{"compound": "Co-substituted polar orthorhombic HfO2 with Co on 6.25% of cation sites and 3.12% of the O sites vacant to compensate it", "system": "fully relaxed at zero stress, one Hf30Co2O62 special quasirandom structure, uniform switching path that exchanges the polar and spacer layers", "method": "r2SCAN+rVV10", "volume per cation site (at the transition state) [Å³]": 33.12, "computed band gap (at the transition state) [eV]": 2.11}
{"compound": "Li–Si pair (neutral atoms, isolated)", "system": "energetically lowest electronic state obtained", "method": "scalar-relativistic r2SCAN", "highest occupied orbital energy (0.05 Å apart) [eV]": -8.18, "highest occupied orbital energy (0.07 Å apart) [eV]": -7.92, "highest occupied orbital energy (0.1 Å apart) [eV]": -7.64, "highest occupied orbital energy (0.125 Å apart) [eV]": -7.52, "highest occupied orbital energy (0.15 Å apart) [eV]": -7.46, "highest occupied orbital energy (0.2 Å apart) [eV]": -7.41}
{"compound": "interstitial H in amorphous In-Ga-Zn oxide (In:Ga:Zn = 1:1:4)", "system": "156-atom sample no. 5", "method": "HSE06 + transition-state theory with r2SCAN prefactors", "remark": "a learned potential made the glass; the activation energy is too high, to judge by measurements", "activation energy of the defect's diffusivity (charge +1, 100 to 400 °C) [eV]": 1.36, "log10 of the diffusivity's Arrhenius prefactor in cm²/s (charge +1, 100 to 400 °C)": -0.4}
{"compound": "monoclinic Hf0.5Zr0.5O2, space group P21/c, doped with magnesium (3.12% of cation sites) and containing 1.56% compensating oxygen vacancies", "system": "coherent with the (111) plane of the polar phase at +3% biaxial strain, in its own most stable orientation, one SQS supercell (Zr16Hf15MgO63)", "method": "LDA", "remark": "not checked against measurements", "mean static permittivity (at fixed strain)": 19.5, "static permittivity normal to the film (at fixed strain, with its long axis at about 55° to the film's normal, its twofold axis at about 55° to the film's normal and the normal within its obtuse angle)": 19.9, "mean optical permittivity": 5.20, "lowest principal static permittivity (at fixed strain)": 16.1, "middle principal static permittivity (at fixed strain)": 20.5, "highest principal static permittivity (at fixed strain)": 21.8}
{"compound": "gas-phase dissociative ionization e⁻ + Re(O)Me → ReO + CH3⁺ + 2 e⁻", "method": "ωB97M-V//ωB97X-D3(BJ)", "remark": "not checked against measurements; a ground state's spin is unsure; lacks the spin-orbit correction", "thermochemical threshold energy at 0 K [eV]": 12.90}
{"compound": "α-cristobalite SiO2(101) with 4.9 single silanols per nm²", "system": "band of the Hf-O stretch of OH bonded to Hf (the 3rd highest in wavenumber of 3 such; 2 modes per cell) at the reacting site before the step Hf-O-H* + ZrCl4 → Hf-O-ZrCl3* + HCl (earlier: HfCl4 binds at O-H and loses Cl as HCl, then H2O replaces the grafted group's Cl with OH, releasing HCl (three times)), 1.6 nm² cell", "method": "r2SCAN+rVV10", "remark": "such values missed their lab check in r2SCAN+rVV10", "harmonic wavenumber (intensity-weighted mean) [cm-1]": 546, "harmonic wavenumber with D in place of H [cm-1]": 496}
{"compound": "Ag_ad on free-standing ML 2H-WSe2", "method": "rev-vdW-DF2", "remark": "not checked against measurements", "binding energy of the free neutral atom to the sheet (positive if bound) [eV]": 0.59}
{"compound": "a free-standing (100) film of 6 cation layers cut from monoclinic (P21/c) ZrO2", "system": "bare", "method": "one-shot HSE06 on r2SCAN+rVV10 orbitals and geometries", "remark": "not checked against measurements; the k-mesh can miss a band edge", "electron affinity (from the bulk band edge, mean of both faces) [eV]": 3.20}
{"compound": "bilayer-stepped 4H-SiC(0001), otherwise H-saturated", "system": "reaction PH3(g) → PH2* + H* (dissociative adsorption; PH2 goes to the Si atom and H to the C atom) at an atom of a step's edge and the lower terrace's nearest (bare C and bare Si), cell cross-section 2.62 nm² parallel to the surface", "method": "RPBE//r2SCAN+rVV10", "remark": "r2SCAN+rVV10 missed its lab check on barriers", "activation barrier (from the adsorbed state) [eV]": 0.12, "transition-state energy (relative to the separated reactants) [eV]": -0.60, "reverse barrier [eV]": 2.11}
{"compound": "gas-phase reaction e + AlI → I⁺ + Al + 2e", "method": "PBE0-D3(BJ)//ωB97X-D3(BJ)", "remark": "not checked against measurements", "thermochemical threshold energy at 0 K [eV]": 14.03}
{"compound": "GeSi3", "space_group": "P-4m2, No. 115", "system": "Mg dopant on a Ge site (Mg_Ge), chemically ordered alloy", "method": "G0W0@r2SCAN + r2SCAN relaxation energies", "remark": "a charge may not be stable; not converged with the cell's size; not checked against measurements", "transition level above valence band (-1/-2) [eV]": 0.77}
{"compound": "hafnium(IV) silicate", "space_group": "I4_1/amd, No. 141", "system": "O vacancy (V_O), minimum-energy configuration at every charge state", "method": "DD-r2SCAN", "remark": "the spin is unsure; not checked against measurements", "relaxation volume (charge -2, Fermi level at the valence band top) [Å³]": 1.3, "relaxation volume (charge -2, Fermi level at the conduction band bottom) [Å³]": -6.5, "slope of the formation energy with tensile biaxial strain in the (001) plane (charge -2, Fermi level at the valence band top) [meV/%]": 49, "slope of the formation energy with tensile strain under uniaxial stress along [100] (charge -2, Fermi level at the valence band top, minimum over orientations) [meV/%]": 5, "slope of the formation energy with tensile strain under uniaxial stress along [100] (charge -2, Fermi level at the valence band top, maximum over orientations) [meV/%]": 41}
{"compound": "CH3CH2CH3 on Si-terminated h-MoSi2(10-11)", "method": "optB88-vdW//rev-vdW-DF2", "remark": "the same calculation in rev-vdW-DF2 missed its lab check on binding energies", "harmonic free energy of adsorption at 10 Pa (200 °C) [eV]": 0.66, "harmonic free energy of adsorption at 10 Pa (300 °C) [eV]": 0.87, "harmonic free energy of adsorption at 10 Pa (400 °C) [eV]": 1.07}
{"compound": "In-Ga-Zn oxide (amorphous, 2:2:1 metal atomic ratio)", "system": "O atom (bonded to 1 In, 1 Ga and 2 Zn; 3.80 Å from the defect) at interstitial H (charge -1; as a hydroxyl; nearest metals Zn at 2.5 Å, In at 2.7 Å, In at 2.8 Å, Ga at 2.9 Å and Zn at 2.9 Å)", "method": "r2SCAN", "remark": "such values missed their lab check; a learned potential made the glass; it may ionize in a larger cell; metals trap two of the electrons, and in HSE06 such forms are almost never as stable as charge +1; includes a lasting rearrangement of the glass", "quadrupole coupling C_Q of ¹⁷O [MHz]": -2.10, "field-gradient asymmetry η": 0.52}
{"compound": "gaseous InMe(SMe)⁻", "system": "singlet, anion of: (methanethiolato)(methyl)indium", "method": "ωB97X-D3(BJ)", "In-C distance (center to ligand) [Å]": 2.271, "In-S distance [Å]": 2.548, "C-In-S angle [degrees]": 92}
{"compound": "vacuum-separated Hf0.5Zr0.5O2 (001) slab containing 6 cation layers and constructed from the monoclinic structure (space group P21/c)", "system": "2 HF adsorbed on each side of the slab per 27 Å² cell, alternating Hf and Zr cation planes", "method": "one-shot HSE06 on r2SCAN+rVV10 orbitals and geometries", "remark": "not checked against measurements; sensitive to the arrangement of H; the k-mesh can miss a band edge", "ionisation energy (face with the higher vacuum level) [eV]": 8.80, "ionisation energy (face with the lower vacuum level) [eV]": 7.56, "electron affinity (face with the higher vacuum level) [eV]": 3.18, "electron affinity (face with the lower vacuum level) [eV]": 1.94, "computed band gap (counting any surface states) [eV]": 5.62}
{"compound": "C54-titanium disilicide", "system": "r2SCAN-relaxed structure, a < b < c", "method": "LAK", "mean Fermi velocity [×10⁵ m/s]": 7.26}
{"compound": "an isolated pair of neutral P and V atoms", "system": "lowest electronic state found, classical scattering by the repulsive part of the potential, by centre-of-mass energy", "method": "scalar-relativistic PBE0", "remark": "not checked against measurements", "momentum-transfer cross section (at 100 eV) [Å²]": 3.09, "momentum-transfer cross section (at 300 eV) [Å²]": 1.85, "momentum-transfer cross section (at 1000 eV) [Å²]": 0.857, "momentum-transfer cross section (at 3000 eV) [Å²]": 0.382}
{"compound": "surface reaction CH3NC(CH3)NCH_ads → CH3NC(CH3)NC_ads + H_ads on RhAl(110), Al/Rh termination", "method": "harmonic transition-state theory on r2SCAN+rVV10//rev-vdW-DF2", "remark": "the same calculation in rev-vdW-DF2 missed its lab check on barriers", "log10 of the forward rate constant in s⁻¹ (200 °C)": 3.5, "log10 of the forward rate constant in s⁻¹ (300 °C)": 5.2, "log10 of the forward rate constant in s⁻¹ (400 °C)": 6.4, "log10 of the backward rate constant in s⁻¹ (300 °C, per site at unit coverages)": 3.9}
{"compound": "clean InP(110)", "system": "reaction AsH2C(CH3)3(g) → AsHC(CH3)3* + H* (dissociative adsorption; AsHC(CH3)3 goes to the In atom and H to the P atom) at two bonded surface atoms (bare In and bare P), 1.47 nm² cell", "method": "r2SCAN+rVV10", "length of the new As-In bond in the product [Å]": 2.62, "length of the new H-P bond in the product [Å]": 1.42}
{"compound": "SiF2I* → SiF2* + I* on the Si-terminated tetragonal WSi2(112) surface", "method": "RPBE//rev-vdW-DF2", "remark": "not checked against measurements", "reaction energy (each species adsorbed separately) [eV]": -0.24}
{"compound": "Σ9 (110) twist grain boundary in bcc Ta", "method": "r2SCAN", "remark": "this method missed its lab check; may include another fault beside the boundary", "grain boundary energy [J/m²]": 0.565, "excess volume per area [Å]": 0.06}
{"compound": "hydrogen-passivated Si0.5Ge0.5(100)-2×1 surface (one H on each dimer atom)", "system": "O atom (in C3H7O2; bonded to H and C) of reacted EtCOOH (turned into C3H7O2 (with H from the slab, on Si)), at a coverage of 0.82/nm²", "method": "PBEsol ΔSCF on r2SCAN+rVV10 geometries", "remark": "one random arrangement of the alloy; other products may be lower", "core-level O 1s binding energy (from the vacuum level of the adsorbate-free surface, calibrated to one measured line) [eV]": 537.58}
{"compound": "amorphous InGaZnO4 (cooled at 270 K/ps)", "system": "Zn atom (neighbours O at 1.95, 2.01 and 2.04 Å; H at 1.59 Å; nearest metal Zn at 2.71 Å; 1.59 Å from the defect) at interstitial H (charge -1; as H on metal; nearest metals Zn at 1.6 Å, Zn at 2.0 Å, In at 2.7 Å, Ga at 2.8 Å and Zn at 3.1 Å)", "method": "r2SCAN ΔSCF", "remark": "not checked against measurements; a learned potential made the glass; usually not the lowest form at this charge; includes a lasting rearrangement of the glass; without the cell's charged background, about 0.2 eV higher per unit of positive charge", "core-level Zn 2p binding-energy shift (relative to its element's mean in the defect-free film) [eV]": -0.16}